Simulation summary

ωB97M-V//PBE0-D3(BJ) run on gas-phase reaction [BCl2(OMe)]2 → 2 BCl2(OMe) (remark: not checked against measurements) finished: reaction enthalpy for dissociation at 298 K = 39.4 kJ mol⁻¹, Gibbs free energy of reaction at 298 K and 1 bar = -24 kJ mol⁻¹, Gibbs free energy of reaction at 500 K and 1 bar = -67 kJ mol⁻¹, Gibbs free energy of reaction at 700 K and 1 bar = -109 kJ mol⁻¹
ωB97M(2)//PBE0-D3(BJ) run on gas-phase reaction [La(OtBu)3]2 → 2 La(OtBu)3 (remark: not checked against measurements) finished: reaction enthalpy for dissociation at 298 K = 247.3 kJ mol⁻¹
ωB97M-V//PBE0-D3(BJ) run on gas-phase reaction [Sb(OH)3]2 → 2 Sb(OH)3 (remark: not checked against measurements) finished: reaction enthalpy for dissociation at 298 K = 69.5 kJ mol⁻¹, Gibbs free energy of reaction at 298 K and 1 bar = 6 kJ mol⁻¹, Gibbs free energy of reaction at 500 K and 1 bar = -38 kJ mol⁻¹, Gibbs free energy of reaction at 700 K and 1 bar = -81 kJ mol⁻¹
ωB97M-V//PBE0-D3(BJ) run on gas-phase reaction [Zn(vinyl)Cl]2 → 2 Zn(vinyl)Cl (remark: not checked against measurements) finished: reaction enthalpy for dissociation at 298 K = 74.3 kJ mol⁻¹, Gibbs free energy of reaction at 298 K and 1 bar = 25 kJ mol⁻¹, Gibbs free energy of reaction at 500 K and 1 bar = -11 kJ mol⁻¹, Gibbs free energy of reaction at 700 K and 1 bar = -47 kJ mol⁻¹
PBE0-D3(BJ) run on gas-phase reaction [Y(SMe)3]2 → 2 Y(SMe)3 (remark: not checked against measurements) finished: reaction enthalpy for dissociation at 298 K = 309.9 kJ mol⁻¹, entropy of reaction at 298 K and 1 bar = 219 J/(mol K)
PBE0-D3(BJ) run on gas-phase reaction [ScBr3]2 → 2 ScBr3 (remark: not checked against measurements) finished: reaction enthalpy for dissociation at 298 K = 191.2 kJ mol⁻¹, entropy of reaction at 298 K and 1 bar = 179 J/(mol K)
CCSD(T)//PBE0-D3(BJ) run on gas-phase reaction [VH4]2 → 2 VH4 (remark: not checked against measurements; a large T1 diagnostic; a species has a lower, rearranged form) finished: reaction enthalpy for dissociation at 298 K = 291.2 kJ mol⁻¹
r²SCAN-D4//PBE0-D3(BJ) run on the gas-phase reaction [GaEt3]2 → 2 GaEt3 (remark: the dimer is a loose pair) finished: reaction enthalpy for dissociation at 298 K = 29.6 kJ mol⁻¹